First-principles data

1. amorphous SiO2 with 4.1 OH per nm², reaction [C2H3O2]* + HfCp2Cl2 → Cl* + [C2H3O2]Hf(C5H5)2Cl (HfCp2Cl2 = dichlorobis(cyclopentadienyl)hafnium) at a full inhibitor layer of acetic acid (bound by AcOH + OH* → C2H3O2* + H2O; 3.4 per nm²), less one molecule per cell,, 1.45 nm² cell: r2SCAN+rVV10 (remark: one patch of a glass that a learned potential made; the slab has a lower form) reacting Hf-O distance at the transition state 2.19 Å, reacting Cl-Si distance at the transition state 2.16 Å, reacting Hf-Cl distance at the transition state 2.96 Å, reacting O-Si distance at the transition state 2.26 Å
2. amorphous HfO2 with 6.7 OH per nm², reaction [C5H7O2]* + Hf(MeCp)2Me(OMe) → Me* + [C5H7O2]Hf(MeCp)2(OMe)* (Hf(MeCp)2Me(OMe) = methoxo(methyl)bis(methylcyclopentadienyl)hafnium) at a full inhibitor layer of acetylacetone (enol) (bound by Hacac + OH* → C5H7O2* + H2O; 3.3 per nm²), 1.19 nm² cell: r2SCAN+rVV10 (remark: an unconfirmed saddle; one patch of a glass that a learned potential made) reacting Hf-O distance at the transition state (shorter of two) 2.12 Å, reacting Hf-O distance at the transition state (longer of two) 4.31 Å, reacting C-Hf distance at the transition state (shorter of two) 2.54 Å, reacting C-Hf distance at the transition state (longer of two) 2.66 Å
3. bare Cu(111), reaction [C5H9O2]* + HfCp(NMe2)3 → NMe2* + [C5H9O2]Hf(C5H5)(NMe2)2* (HfCp(NMe2)3 = (cyclopentadienyl)tris(dimethylamido)hafnium) at a full inhibitor layer of pivalic acid (bound by tBuCOOH → C5H9O2* + ½ H2; 3.4 per nm²), 1.48 nm² cell: r2SCAN+rVV10 (remark: a surface atom is drawn up, over an unknown barrier; an unconfirmed saddle) reacting Hf-O distance at the transition state 2.17 Å, reacting Hf-N distance at the transition state 2.21 Å, reacting N-Cu distance at the transition state 2.79 Å
4. bare Ru(0001) surface, reaction [C4H7O]* + Hf(MeCp)2Me(OMe) → Me* + [C4H7O]Hf(MeCp)2(OMe)* (Hf(MeCp)2Me(OMe) = methoxo(methyl)bis(methylcyclopentadienyl)hafnium) at a full inhibitor layer of butanal (bound by butanal → C4H7O* + ½ H2; 3.8 per nm²), 1.57 nm² of surface per supercell: r2SCAN+rVV10 (remark: an unconfirmed saddle) reacting Hf-O distance at the transition state 3.82 Å, reacting Hf-C distance at the transition state 3.00 Å, reacting C-Ru distance at the transition state 3.86 Å, reacting O-Ru distance at the transition state 2.04 Å
5. amorphous Si3N4 with 4.3 NH2 and 4.3 NH per nm², reaction [C2H3O2]* + HfI4 → I* + [C2H3O2]HfI3 at a full inhibitor layer of acetic acid (bound by AcOH + NH2* → C2H3O2* + NH3; 4.3 per nm²), 1.16 nm² cell: r2SCAN+rVV10 (remark: one patch of a glass that a learned potential made; the slab has a lower form) reacting Hf-O distance at the transition state 2.08 Å, reacting I-Si distance at the transition state 2.81 Å, reacting Hf-I distance at the transition state 2.89 Å, reacting O-Si distance at the transition state 2.44 Å